Relaxed structures from a DFT study of Au on W's site at the 1/2⟨111⟩ screw dislocation in W (Im-3m)

They can include metastable forms and reference structures, such as a clean host or a free molecule. Learned potentials proposed many of the starting structures, and made any amorphous part.

The defect in the dipole's cell (AuW692), relaxed in PBEsol with the first 510 atoms held:
693
Lattice="27.0911 -24.573 1.3645 27.0911 24.573 -1.3645 0 0 8.1959" pbc="T T T"
W 27.739 21.22 -1.048
W 14.846 12.286 -0.56
W 38.057 12.286 -0.622
W 18.725 10.058 -0.394
W 34.188 10.056 -0.444
W 18.725 14.513 -0.394
W 34.188 14.516 -0.444
W 18.73 5.598 -0.292
W 22.596 7.825 -0.271
W 30.321 7.82 -0.297
W 26.46 10.053 -0.285
W 22.595 12.285 -0.315
W 30.324 12.285 -0.341
W 26.46 14.517 -0.285
W 22.596 16.746 -0.27
W 30.321 16.75 -0.297
W 30.312 3.35 -0.165
W 26.457 5.587 -0.202
W 26.457 18.983 -0.201
W 30.312 21.222 -0.164
W 18.73 1.13 -0.056
W 9.648 3.382 -0.082
W 22.593 3.359 -0.137
W 44.512 5.593 -0.102
W 26.447 1.117 -0.048
W 26.448 23.455 -0.047
W 40.648 3.377 0.072
W 9.663 7.834 0.073
W 34.16 -3.37 0.227
W 14.889 -1.138 0.218
W 38.027 -1.144 0.23
W 40.638 7.83 0.151
W 47.11 -3.366 0.29
W 13.558 5.616 0.33
W 13.552 10.061 0.293
W 4.501 -1.111 0.377
W 43.255 -1.134 0.372
W 50.966 -1.122 0.412
W 36.764 5.599 0.416
W 36.767 10.057 0.356
W 36.767 14.515 0.355
W 14.84 -5.6 0.491
W 8.349 1.134 0.536
W 47.103 1.11 0.531
W 17.436 7.83 0.506
W 32.897 7.823 0.546
W 17.432 12.285 0.46
W 32.9 12.285 0.502
W 32.897 16.749 0.546
W 38.052 -10.062 0.614
W 38.046 -5.617 0.577
W 4.494 3.365 0.618
W 21.306 10.056 0.584
W 29.036 10.053 0.603
W 25.172 12.285 0.616
W 21.306 14.514 0.584
W 29.035 14.518 0.603
W 13.577 1.143 0.677
W 36.715 1.137 0.689
W 17.444 3.369 0.681
W 32.885 3.353 0.693
W 21.307 5.595 0.679
W 29.031 5.586 0.688
W 25.172 7.822 0.658
W 25.172 16.748 0.659
W 21.307 18.976 0.68
W 29.031 18.985 0.689
W 10.966 -7.831 0.756
W 41.941 -7.835 0.835
W 10.956 -3.378 0.835
W 25.167 3.355 0.781
W 43.236 3.365 0.773
W 25.166 21.217 0.783
W 21.302 1.125 0.865
W 29.02 1.113 0.852
W 8.365 5.604 0.854
W 43.219 7.826 0.924
W 7.092 -5.594 1.009
W 41.956 -3.383 0.989
W 17.446 -1.116 1.026
W 32.874 -1.131 0.963
W 45.821 -5.601 1.074
W 39.346 1.143 1.141
W 12.257 3.415 1.137
W 39.347 5.603 1.138
W 12.257 7.837 1.137
W 39.348 10.059 1.138
W 32.874 -18.973 1.198
W 49.684 -3.36 1.23
W 7.067 -1.116 1.246
W 36.739 -3.383 1.285
W 45.821 -1.131 1.311
W 16.141 10.059 1.327
W 35.477 12.286 1.317
W 16.141 14.512 1.328
W 36.754 -7.834 1.438
W 13.556 -3.378 1.437
W 3.211 1.126 1.408
W 49.675 1.114 1.422
W 16.149 5.603 1.419
W 35.477 7.826 1.351
W 35.476 16.746 1.351
W 13.547 -12.287 1.528
W 36.758 -12.287 1.467
W 13.547 -7.831 1.515
W 35.459 3.365 1.501
W 20.017 7.828 1.501
W 23.884 10.054 1.53
W 31.611 10.053 1.461
W 20.015 12.285 1.454
W 27.748 12.285 1.518
W 23.884 14.516 1.531
W 31.611 14.518 1.461
W 20.017 16.743 1.502
W 10.935 1.141 1.594
W 41.98 1.137 1.584
W 7.069 3.37 1.591
W 45.81 3.354 1.582
W 23.882 5.591 1.617
W 31.605 5.588 1.551
W 27.747 7.82 1.56
W 27.747 16.75 1.561
W 23.882 18.98 1.618
W 31.605 18.983 1.552
W 40.643 -10.062 1.658
W 40.648 -5.617 1.696
W 16.163 1.133 1.737
W 31.592 1.111 1.744
W 20.019 3.365 1.655
W 27.739 3.351 1.683
W 27.739 21.22 1.684
W 9.673 -5.6 1.781
W 23.876 1.121 1.778
W 27.728 -23.452 1.859
W 44.527 -7.831 1.871
W 35.441 -1.134 1.903
W 10.956 5.617 1.943
W 41.931 5.599 1.859
W 41.928 10.058 1.919
W 23.865 -21.221 1.955
W 44.535 -3.37 2.048
W 40.669 -1.142 2.046
W 5.793 -3.355 2.058
W 16.145 -3.365 2.138
W 9.624 -1.138 2.056
W 38.057 7.83 2.124
W 38.057 12.286 2.11
W 35.455 -5.603 2.22
W 1.929 -1.114 2.218
W 48.393 -1.127 2.232
W 38.048 3.378 2.202
W 14.85 7.834 2.201
W 14.846 12.286 2.172
W 35.463 -14.513 2.311
W 5.783 1.13 2.329
W 52.247 1.117 2.321
W 18.725 10.058 2.338
W 34.188 10.056 2.288
W 18.725 14.513 2.338
W 34.188 14.516 2.288
W 44.537 1.116 2.394
W 14.865 3.382 2.354
W 48.383 3.351 2.439
W 18.73 5.598 2.44
W 34.182 5.592 2.377
W 30.321 7.82 2.435
W 26.46 10.053 2.447
W 22.595 12.285 2.417
W 30.324 12.285 2.391
W 26.46 14.517 2.447
W 30.321 16.75 2.435
W 39.348 -12.287 2.501
W 12.256 -10.059 2.502
W 39.347 -7.838 2.502
W 12.257 -5.603 2.502
W 39.347 -3.416 2.502
W 12.258 -1.144 2.499
W 26.457 5.587 2.53
W 22.596 7.825 2.461
W 22.596 16.746 2.462
W 26.457 18.983 2.531
W 34.158 1.115 2.613
W 9.648 3.382 2.65
W 22.593 3.359 2.595
W 30.312 3.35 2.567
W 44.512 5.593 2.63
W 30.312 21.222 2.568
W 18.73 1.13 2.676
W 26.447 1.117 2.684
W 26.448 23.455 2.685
W 43.239 -5.604 2.786
W 40.648 3.377 2.804
W 9.663 7.834 2.805
W 26.437 -21.217 2.856
W 8.368 -3.366 2.867
W 40.638 7.83 2.883
W 34.16 -3.37 2.959
W 47.11 -3.366 3.022
W 14.889 -1.138 2.95
W 38.027 -1.144 2.962
W 13.552 10.061 3.025
W 34.168 -16.743 3.132
W 4.501 -1.111 3.109
W 43.255 -1.134 3.104
W 50.966 -1.122 3.144
W 13.558 5.616 3.062
W 36.764 5.599 3.148
W 36.767 10.057 3.088
W 36.767 14.515 3.087
W 14.84 -5.6 3.223
W 17.436 7.83 3.238
W 17.432 12.285 3.192
W 32.9 12.285 3.234
W 38.052 -14.512 3.345
W 38.052 -10.062 3.346
W 38.046 -5.617 3.309
W 8.349 1.134 3.268
W 47.103 1.11 3.263
W 32.897 7.823 3.278
W 21.306 10.056 3.316
W 29.036 10.053 3.335
W 25.172 12.285 3.348
W 21.306 14.514 3.316
W 29.035 14.518 3.335
W 32.897 16.749 3.278
W 13.577 1.143 3.409
W 36.715 1.138 3.421
W 4.494 3.365 3.35
W 17.444 3.369 3.413
W 32.885 3.353 3.425
W 21.307 5.595 3.411
W 29.031 5.586 3.42
W 25.172 7.822 3.39
W 25.172 16.748 3.391
W 21.307 18.976 3.412
W 29.031 18.985 3.421
W 10.966 -7.831 3.488
W 25.167 3.355 3.513
W 43.236 3.365 3.505
W 25.166 21.217 3.515
W 41.941 -7.835 3.567
W 10.956 -3.378 3.567
W 21.302 1.125 3.597
W 29.02 1.113 3.584
W 8.365 5.604 3.586
W 7.092 -5.594 3.741
W 41.956 -3.383 3.721
W 32.874 -1.131 3.695
W 43.219 7.826 3.656
W 29.011 -21.213 3.774
W 45.821 -5.601 3.806
W 17.446 -1.116 3.758
W 32.874 -18.973 3.93
W 39.346 1.143 3.873
W 12.257 3.415 3.869
W 39.347 5.603 3.87
W 12.257 7.837 3.869
W 39.348 10.059 3.87
W 36.739 -3.383 4.017
W 49.684 -3.36 3.962
W 7.067 -1.116 3.978
W 45.821 -1.131 4.042
W 35.477 12.286 4.049
W 3.211 1.126 4.14
W 35.477 7.826 4.083
W 16.141 10.059 4.059
W 16.141 14.512 4.06
W 35.476 16.746 4.083
W 36.758 -12.287 4.199
W 13.547 -7.831 4.247
W 36.754 -7.834 4.17
W 13.556 -3.378 4.169
W 49.675 1.114 4.154
W 35.459 3.365 4.233
W 16.149 5.603 4.151
W 20.017 7.828 4.233
W 31.611 10.053 4.193
W 20.015 12.285 4.186
W 31.611 14.518 4.193
W 20.017 16.743 4.234
W 13.547 -12.287 4.26
W 10.935 1.141 4.326
W 41.98 1.137 4.316
W 7.069 3.37 4.323
W 45.811 3.354 4.314
W 23.882 5.591 4.349
W 31.605 5.588 4.283
W 27.747 7.82 4.292
W 23.884 10.054 4.262
W 27.748 12.285 4.25
W 23.884 14.516 4.263
W 27.747 16.75 4.293
W 31.605 18.983 4.283
W 40.643 -10.062 4.39
W 40.648 -5.617 4.428
W 20.019 3.365 4.387
W 27.739 3.351 4.415
W 23.882 18.98 4.35
W 27.739 21.22 4.416
W 9.673 -5.6 4.513
W 16.163 1.133 4.469
W 23.876 1.121 4.51
W 31.592 1.111 4.475
W 27.728 -23.452 4.591
W 44.527 -7.831 4.603
W 35.441 -1.134 4.635
W 41.931 5.599 4.591
W 23.865 -21.221 4.687
W 10.956 5.617 4.675
W 41.928 10.058 4.651
W 5.793 -3.355 4.79
W 44.535 -3.37 4.78
W 9.624 -1.138 4.788
W 40.669 -1.142 4.778
W 38.057 12.286 4.842
W 16.145 -3.365 4.87
W 38.048 3.378 4.934
W 14.85 7.834 4.933
W 38.057 7.83 4.856
W 14.846 12.286 4.904
W 35.463 -14.513 5.043
W 35.455 -5.603 4.952
W 1.929 -1.114 4.95
W 48.393 -1.127 4.964
W 34.188 10.056 5.02
W 34.188 14.516 5.02
W 5.783 1.13 5.061
W 44.537 1.116 5.126
W 52.247 1.117 5.053
W 14.865 3.382 5.086
W 34.182 5.592 5.109
W 18.725 10.058 5.07
W 22.595 12.285 5.149
W 30.324 12.285 5.123
W 18.725 14.513 5.07
W 39.348 -12.287 5.233
W 12.256 -10.059 5.234
W 39.347 -7.838 5.234
W 12.257 -5.603 5.234
W 39.347 -3.416 5.234
W 12.258 -1.144 5.231
W 48.383 3.351 5.171
W 18.73 5.598 5.172
W 22.596 7.825 5.193
W 30.321 7.82 5.167
W 26.46 10.053 5.179
W 26.46 14.517 5.179
W 22.596 16.746 5.194
W 30.321 16.75 5.167
W 34.158 1.115 5.345
W 22.593 3.359 5.327
W 30.312 3.35 5.299
W 26.457 5.587 5.262
W 26.457 18.983 5.263
W 30.312 21.222 5.3
W 18.73 1.13 5.408
W 26.447 1.117 5.416
W 9.648 3.382 5.382
W 44.512 5.593 5.362
W 26.448 23.455 5.417
W 43.239 -5.604 5.518
W 40.648 3.377 5.536
W 9.663 7.834 5.537
W 26.437 -21.217 5.588
W 8.368 -3.366 5.599
W 40.638 7.83 5.615
W 34.16 -3.37 5.691
W 14.889 -1.138 5.682
W 38.027 -1.144 5.694
W 47.11 -3.366 5.754
W 4.501 -1.111 5.841
W 43.255 -1.134 5.836
W 13.558 5.616 5.794
W 13.552 10.061 5.757
W 36.767 10.057 5.819
W 36.767 14.515 5.819
W 34.168 -16.743 5.864
W 50.966 -1.122 5.876
W 36.764 5.599 5.88
W 17.432 12.285 5.924
W 14.84 -5.6 5.955
W 38.046 -5.617 6.041
W 8.349 1.134 6
W 47.103 1.11 5.995
W 17.436 7.83 5.97
W 32.897 7.823 6.01
W 21.306 10.056 6.048
W 32.9 12.285 5.966
W 21.306 14.514 6.048
W 32.897 16.749 6.01
W 38.052 -14.512 6.077
W 38.052 -10.062 6.078
W 13.577 1.143 6.141
W 4.494 3.365 6.082
W 17.444 3.369 6.145
W 21.307 5.595 6.143
W 25.172 7.822 6.122
W 29.036 10.053 6.067
W 25.172 12.285 6.08
W 29.035 14.518 6.067
W 25.172 16.748 6.123
W 21.307 18.976 6.144
W 10.966 -7.831 6.22
W 36.715 1.138 6.153
W 25.167 3.355 6.245
W 32.885 3.353 6.157
W 43.236 3.365 6.237
W 29.031 5.586 6.152
W 29.031 18.985 6.153
W 25.166 21.217 6.247
W 41.941 -7.835 6.299
W 10.956 -3.378 6.299
W 21.302 1.125 6.329
W 29.02 1.113 6.316
W 8.365 5.604 6.318
W 32.874 -1.131 6.427
W 43.219 7.826 6.388
W 29.011 -21.213 6.506
W 7.092 -5.594 6.473
W 45.821 -5.601 6.538
W 41.956 -3.383 6.453
W 17.446 -1.116 6.49
W 39.346 1.143 6.604
W 12.257 3.415 6.601
W 39.347 5.603 6.602
W 12.257 7.837 6.601
W 39.348 10.059 6.602
W 32.874 -18.973 6.662
W 36.739 -3.383 6.749
W 49.684 -3.36 6.693
W 7.067 -1.116 6.71
W 45.821 -1.131 6.774
W 35.477 7.826 6.815
W 16.141 10.059 6.791
W 35.477 12.286 6.781
W 16.141 14.512 6.792
W 35.476 16.746 6.815
W 36.758 -12.287 6.931
W 36.754 -7.834 6.902
W 13.556 -3.378 6.901
W 3.211 1.126 6.872
W 49.675 1.114 6.886
W 16.149 5.603 6.883
W 31.611 10.053 6.925
W 20.015 12.285 6.918
W 31.611 14.518 6.926
W 13.547 -12.287 6.992
W 13.547 -7.831 6.979
W 41.98 1.137 7.048
W 35.459 3.365 6.965
W 45.81 3.354 7.046
W 31.605 5.588 7.015
W 20.017 7.828 6.965
W 27.747 7.82 7.024
W 23.884 10.054 6.994
W 27.748 12.285 6.982
W 23.884 14.516 6.995
W 20.017 16.743 6.966
W 27.747 16.75 7.025
W 31.605 18.983 7.016
W 40.643 -10.062 7.122
W 10.935 1.141 7.058
W 7.069 3.37 7.055
W 20.019 3.365 7.119
W 27.739 3.351 7.147
W 23.882 5.591 7.081
W 23.882 18.98 7.082
W 9.673 -5.6 7.245
W 40.648 -5.617 7.16
W 16.163 1.133 7.201
W 23.876 1.121 7.242
W 31.592 1.111 7.208
W 27.728 -23.452 7.323
W 44.527 -7.831 7.335
W 41.931 5.599 7.323
W 23.865 -21.221 7.419
W 35.441 -1.134 7.367
W 10.956 5.617 7.407
W 41.928 10.058 7.383
W 5.793 -3.355 7.522
W 44.535 -3.37 7.512
W 9.624 -1.138 7.52
W 40.669 -1.142 7.51
W 16.145 -3.365 7.602
W 38.057 7.83 7.588
W 35.455 -5.603 7.684
W 1.929 -1.114 7.682
W 48.393 -1.127 7.696
W 38.048 3.378 7.666
W 14.85 7.834 7.665
W 35.463 -14.513 7.775
W 5.783 1.13 7.793
W 52.247 1.117 7.785
W 14.865 3.382 7.819
W 34.182 5.592 7.841
W 44.537 1.116 7.858
W 48.383 3.351 7.903
W 39.348 -12.287 7.966
W 12.256 -10.059 7.966
W 39.347 -7.838 7.966
W 12.257 -5.603 7.966
W 39.347 -3.416 7.966
W 12.258 -1.144 7.963
W 34.158 1.115 8.077
W 43.239 -5.604 8.25
W 26.437 -21.217 8.32
W 8.368 -3.366 8.331
W 34.168 -16.743 8.596
W 38.052 -14.512 8.809
W 29.011 -21.213 9.238
W 18.719 -3.354 0.215
W 47.09 5.589 0.723
W 29.012 -3.358 1.041
W 25.157 -1.117 0.954
W 25.147 -18.985 1.109
W 25.146 -5.583 1.103
W 21.291 -3.349 1.072
W 21.282 -16.752 1.207
W 29.01 -16.749 1.177
W 25.144 -14.522 1.193
W 29.017 -12.291 1.224
Au 25.166 -10.053 1.192
W 21.276 -7.817 1.204
W 29.012 -7.825 1.176
W 32.874 -5.599 1.199
W 32.88 -14.515 1.301
W 21.276 -12.287 1.251
W 17.414 -10.057 1.35
W 32.882 -10.059 1.302
W 17.42 -5.592 1.262
W 17.416 -14.517 1.351
W 20.012 -1.111 1.895
W 27.728 -1.121 1.86
W 27.721 -18.981 2.021
W 27.723 -5.59 2.021
W 23.865 -3.352 1.953
W 31.585 -3.366 1.983
W 23.858 -16.751 2.079
W 31.587 -16.744 2.138
W 27.724 -14.522 2.112
W 23.832 -12.324 2.138
W 27.774 -10.061 2.124
W 23.828 -7.781 2.086
W 31.587 -7.828 2.137
W 19.998 -5.588 2.087
W 19.993 -14.518 2.179
W 31.591 -12.287 2.185
W 19.989 -10.053 2.182
W 16.127 -12.287 2.322
W 35.464 -10.06 2.311
W 16.128 -7.826 2.288
W 22.584 -1.112 2.786
W 30.302 -1.127 2.774
W 18.718 -3.352 2.947
W 26.438 -3.357 2.855
W 22.573 -18.987 2.951
W 30.297 -18.977 2.96
W 26.433 -16.749 2.981
W 22.563 -14.528 3.042
W 26.422 -12.269 3.011
W 22.588 -10.053 3.024
W 26.416 -7.85 2.957
W 22.566 -5.576 2.952
W 30.296 -5.596 2.958
W 18.706 -16.751 3.094
W 30.299 -14.516 3.056
W 18.704 -12.286 3.139
W 30.313 -10.058 3.061
W 18.706 -7.824 3.094
W 34.17 -7.83 3.134
W 34.174 -12.287 3.18
W 14.838 -10.058 3.284
W 47.091 5.589 3.455
W 25.157 -1.118 3.686
W 25.147 -18.984 3.84
W 25.148 -5.587 3.838
W 29.011 -3.359 3.774
W 21.291 -3.349 3.804
W 21.282 -16.752 3.939
W 29.01 -16.749 3.909
W 25.146 -14.521 3.928
W 21.277 -7.82 3.939
W 29.01 -7.824 3.91
W 32.874 -5.599 3.931
W 32.879 -14.514 4.033
W 21.276 -12.286 3.986
W 29.014 -12.291 3.959
W 25.142 -10.059 3.965
W 32.881 -10.058 4.036
W 17.422 -5.593 3.994
W 17.417 -14.516 4.083
W 17.415 -10.057 4.082
W 20.012 -1.111 4.627
W 27.728 -1.122 4.592
W 27.716 -5.601 4.744
W 23.864 -3.35 4.685
W 31.585 -3.366 4.715
W 27.721 -18.981 4.753
W 23.856 -16.753 4.812
W 27.716 -14.51 4.836
W 27.726 -10.057 4.841
W 23.854 -7.818 4.806
W 19.998 -5.586 4.819
W 31.588 -16.744 4.87
W 19.993 -14.52 4.911
W 23.853 -12.29 4.856
W 31.593 -12.286 4.918
W 20.001 -10.054 4.906
W 31.589 -7.829 4.87
W 35.464 -10.06 5.043
W 16.127 -7.826 5.02
W 16.127 -12.287 5.054
W 22.585 -1.113 5.518
W 30.302 -1.127 5.506
W 26.439 -3.354 5.587
W 22.574 -18.986 5.683
W 30.297 -18.976 5.692
W 26.434 -16.751 5.713
W 26.434 -7.818 5.706
W 22.577 -5.593 5.685
W 30.297 -5.594 5.69
W 18.719 -3.354 5.678
W 18.707 -16.749 5.826
W 22.573 -14.51 5.776
W 30.3 -14.518 5.787
W 26.435 -12.291 5.757
W 22.564 -10.053 5.771
W 30.29 -10.057 5.793
W 18.705 -7.823 5.825
W 18.703 -12.286 5.871
W 34.172 -12.287 5.911
W 34.168 -7.83 5.865
W 14.837 -10.058 6.016
W 47.091 5.59 6.188
W 25.157 -1.118 6.418
W 29.011 -3.359 6.504
W 21.291 -3.35 6.535
W 25.147 -18.983 6.573
W 29.01 -16.749 6.64
W 25.145 -10.05 6.614
W 29.011 -7.826 6.637
W 25.145 -5.584 6.564
W 21.283 -16.752 6.67
W 25.143 -14.521 6.655
W 21.279 -12.288 6.713
W 29.015 -12.287 6.685
W 21.28 -7.817 6.665
W 17.422 -5.593 6.727
W 32.873 -5.599 6.663
W 17.417 -14.516 6.816
W 32.879 -14.514 6.765
W 17.414 -10.056 6.813
W 32.881 -10.059 6.765
W 27.729 -1.12 7.323
W 23.865 -3.352 7.417
W 31.586 -3.364 7.447
W 20.012 -1.111 7.359
W 27.722 -18.983 7.485
W 23.857 -16.751 7.543
W 27.728 -5.58 7.477
W 31.588 -16.746 7.601
W 19.994 -14.518 7.643
W 27.727 -14.53 7.569
W 23.87 -12.26 7.605
W 31.59 -12.286 7.649
W 19.981 -10.054 7.64
W 27.695 -10.056 7.589
W 23.865 -7.837 7.552
W 31.587 -7.829 7.601
W 19.999 -5.588 7.55
W 16.125 -12.287 7.786
W 35.464 -10.06 7.775
W 16.126 -7.826 7.752
W 30.302 -1.126 8.238
W 26.437 -3.355 8.32
W 22.584 -1.114 8.25
W 22.573 -18.986 8.415
W 30.297 -18.977 8.424
W 26.433 -16.75 8.445
W 26.454 -7.778 8.422
W 22.57 -5.582 8.409
W 30.297 -5.596 8.423
W 22.568 -14.52 8.499
W 30.299 -14.516 8.519
W 26.459 -12.332 8.475
W 30.303 -10.057 8.516
W 22.523 -10.05 8.491
W 18.707 -16.749 8.558
W 18.704 -12.286 8.602
W 34.173 -12.287 8.643
W 18.706 -7.823 8.557
W 34.169 -7.83 8.597
W 14.837 -10.058 8.748
